1. Ga3Al3As2Sb4 (Cm): DFT (PBEsol) directional harmonic mean hole mass ⟨1/m_h*⟩⁻¹ 0.137 m₀
2. Ag3AsSe3 (R3c, No. 161), pressurized to 1.5 GPa: DFT (PBEsol) (remark: doubtful: the gap is so narrow that the bands may be inverted) directional harmonic mean hole mass ⟨1/m_h*⟩⁻¹ 0.291 m₀
3. Ge2SiN4 (Imma): DFT (PBEsol) (remark: doubtful) directional harmonic mean hole mass ⟨1/m_h*⟩⁻¹ 0.945 m₀
4. K6ZnSe4 (P63mc), +1.5% biaxial strain in the (0001) plane, other dimensions held: DFT (PBE) directional harmonic mean hole mass ⟨1/m_h*⟩⁻¹ 1.042 m₀, elastic strain energy 2.005 meV/atom, average in-plane stress (σ_xx + σ_yy)/2 (tensile > 0) 0.670 GPa
5. scheelite-type ReAgO4: DFT (PBEsol) (remark: doubtful) directional harmonic mean hole mass ⟨1/m_h*⟩⁻¹ 1.998 m₀
6. Zn8Se7Te (R3m), +1.5% uniaxial strain along [0001], other dimensions held: DFT (PBEsol) (remark: doubtful: the gap is so narrow that the bands may be inverted) directional harmonic mean hole mass ⟨1/m_h*⟩⁻¹ 0.252 m₀
7. GeS2 (Ibam), +2.4% biaxial strain in the (001) plane, other dimensions held: rVV10 directional harmonic mean hole mass ⟨1/m_h*⟩⁻¹ 1.900 m₀, elastic strain energy 2.357 meV/atom, average in-plane stress (σ_xx + σ_yy)/2 (tensile > 0) 0.559 GPa
8. beta-NaS: SCAN directional harmonic mean hole mass ⟨1/m_h*⟩⁻¹ 1.022 m₀
9. Cd5S4Se (Cm, No. 8): DFT (PBEsol) directional harmonic mean hole mass ⟨1/m_h*⟩⁻¹ 0.249 m₀
10. MoInCsS4 (F-43m, No. 216): vdW-DF-cx directional harmonic mean hole mass ⟨1/m_h*⟩⁻¹ 0.988 m₀
11. K2Hg3Ge2Se8 (C2): PBE+D3(BJ) directional harmonic mean hole mass ⟨1/m_h*⟩⁻¹ 0.673 m₀
12. BiSnSbTe4, freestanding sheet, +3% in-plane biaxial strain: DFT (PBE) directional harmonic mean hole mass ⟨1/m_h*⟩⁻¹ 0.471 m₀, elastic strain energy 12.13 meV/atom, average in-plane stress σ_2D (+ tensile, − compressive) 2.549 N/m
13. B2NP (Amm2, No. 38): rVV10 (remark: doubtful) directional harmonic mean hole mass ⟨1/m_h*⟩⁻¹ 0.490 m₀
14. Cd4MgSe2Te3 (I-4m2, No. 119), uniaxially strained by -1.5% along [110]: DFT (PBEsol) directional harmonic mean hole mass ⟨1/m_h*⟩⁻¹ 0.200 m₀, elastic strain energy 0.593 meV/atom, uniaxial stress σ (positive in tension) -0.370 GPa
15. AlBiSc2O6 (R3, No. 146): DFT (PBEsol) directional harmonic mean hole mass ⟨1/m_h*⟩⁻¹ 8.023 m₀
16. SnZrBa2O6 (P4/mmm, No. 123), under biaxial strain of +1.2% in the (001) plane: DFT (PBEsol) (remark: doubtful) directional harmonic mean hole mass ⟨1/m_h*⟩⁻¹ 1.193 m₀